According to r²SCAN, Nb₅MoCN₅ (P3m1) has a ΔE_f of -1.02 eV atom⁻¹.
At the r2SCAN+D3(BJ)-ATM level, Ca2Zn3CdGa2Al2 (C2) (remark: doubtful: it includes the strain energy of another functional's geometry) shows a ΔE_f of -0.34 eV atom⁻¹.
According to r²SCAN, the francium indium telluride FrInTe₂ (P6₃/mmc) has a ΔE_f of -0.73 eV atom⁻¹.
At the MS-PBEl level, RbKNaP (P63mc) shows a ΔE_f of -0.25 eV atom⁻¹.